Calculations on CdTeI in C2/m with r²SCAN+rVV10 yield a density of 5.49 g/cm³, an energy above competing phases of 31 meV/atom and a cohesive energy of 2.26 eV/atom.